1T-silicon ditelluride, Al_Si defect, doped with 4.17% aluminum / rVV10 / density of states within about 0.4 eV of the Fermi level 0.572 states/eV per atom
RuO2 [Pa-3], Se substituting for Ru, 25% Se / r2SCAN+D3(BJ) / density of states within about 0.4 eV of the Fermi level 0.570 states/eV per atom
titanium monosulfide [#187], I_S defect, 1 out of 27 / r2SCAN+SOC / density of states within about 0.4 eV of the Fermi level 0.302 states/eV per atom
RhSr3N3 [#176] / r2SCAN+SOC / density of states within about 0.4 eV of the Fermi level 0.563 states/eV per atom
Al9Nb2Ti [#69] / hybrid DFT (HSE06) / density of states within about 0.4 eV of the Fermi level 0.232 states/eV per atom
Ni3Au2CuSn2 [Pm], neutral Cu-on-Ni antisite (site 3 of 3), 32-atom cell / DFT (r2SCAN) / density of states within about 0.4 eV of the Fermi level 0.509 states/eV per atom
SnGaPdSc3 [#139] / DFT (r2SCAN) / density of states within about 0.4 eV of the Fermi level 0.719 states/eV per atom / shear modulus (Hill average) 32.28 GPa / Young's modulus (Hill average) 85.91 GPa / energy of mixing from Sc3PdGa2 and Sc3PdSn2 in the P4/mmm structure 22.70 meV/atom / Poisson's ratio (Hill average) 0.331 / longitudinal speed of sound in a polycrystal 4.618 km/s
2H-TaSe2 [P63/mmc] / HSE06+D3(BJ) / density of states within about 0.4 eV of the Fermi level 0.538 states/eV per atom